[PBE] orthorhombic Sr2SbNbO6 (Pmm2, #25) (remark: doubtful: it includes the strain energy of another functional's geometry): heat of formation = -2.24 eV per atom
[PBE] tetragonal RuNiCu (I4mm, #107): heat of formation = 0.17 eV per atom
[PBE] HgCuC2O6 (R-3): heat of formation = -0.97 eV per atom
[MACE-MPA-0 (machine-learned potential)] Mn2Fe3Pt4Ni3 (Amm2): heat of formation = -0.15 eV per atom
[PET-OMat-S (machine-learned potential)] TaSe2, sheet: heat of formation = -0.82 eV per atom
[rev-vdW-DF2] Nb3CN2 (Immm) (remark: doubtful: it includes the strain energy of another functional's geometry): heat of formation = -1.03 eV per atom
[LDA] TiSiC2 (P3m1) (remark: doubtful: it includes the strain energy of another functional's geometry): heat of formation = 0.31 eV per atom
[LDA] Pt2HgSe3 (P-3m1): heat of formation = -0.38 eV per atom
[LDA] TaAs2 (I4/mmm) (remark: doubtful: it includes the strain energy of another functional's geometry): heat of formation = -0.31 eV per atom
[PBE] Fe4GeSi3 (R3) (remark: doubtful: it includes the strain energy of another functional's geometry): heat of formation = -0.35 eV per atom
[MACE-MPA-0 (machine-learned potential)] monoclinic Zn2PbBi (Pm, #6) (remark: doubtful): heat of formation = 0.10 eV per atom
[PBEsol] monoclinic MgZn5S3Se3 (Pm, #6): heat of formation = -0.81 eV per atom
[PBEsol] rhombohedral Co3PtSi4 (R3, #146): heat of formation = -0.61 eV per atom
[PBE] tetragonal LaIn2Sn (P4/mmm, #123): heat of formation = -0.54 eV per atom
[r2SCAN+SOC] hexagonal IrRhAg6 (P-6m2, #187) (remark: doubtful: it includes the strain energy of another functional's geometry): heat of formation = 0.32 eV per atom
[SevenNet-l3i5 (machine-learned potential)] tetragonal RbCuO (I4/mmm, #139): heat of formation = -0.97 eV per atom